[HSE06] an O vacancy near the interface of amorphous Hf0.5Zr0.5O2 on amorphous SiO2, 1.2 Å into the amorphous Hf0.5Zr0.5O2 from interface 1, total charge +2, reaction: H in the O vacancy + H on a nearby anion → the vacancy + H2 (remark: one path at one site in one model; may include a change elsewhere in the stack; not checked against measurements): ETS − EIS = 1.25 eV, reverse barrier = 1.15 eV, reaction energy = 0.10 eV